Computed values

## polar o-Hf₀.₅Zr₀.₅O₂ co-doped on the cation sublattice with Ca (6.25%) and W (6.25%), zero external stress, single Hf₁₄Zr₁₄Ca₂W₂O₆₄ SQS cell, concerted ferroelectric switching by O migration across the cation layers via Pbcm
r2SCAN+rVV10 results
remark: this method missed its lab check; real films switch at far lower fields
ideal coercive field from the steepest point of the switching energy profile, forward: 16.5 MV/cm
intrinsic coercive field from max. dE/dP along the path, backward switching: 15.9 MV/cm